DFT results

Ru [P63/mmc], Al_Ru–P_Ru defect pair, supercell, N_sites = 96
functional: PBEsol on rescaled r²SCAN geometries
remark: not checked against measurements; the interaction reaches far, so further shells and periodic images may matter; only an order of magnitude, with no vibrational entropy
common logarithm of the equilibrium pair formation constant at 100 °C (pairs over the product of unbound solutes, each normalised per host atom, at infinite dilution): 2.9
common logarithm of the equilibrium pair formation constant at 400 °C (pairs over the product of unbound solutes, each normalised per host atom, at infinite dilution): 2.2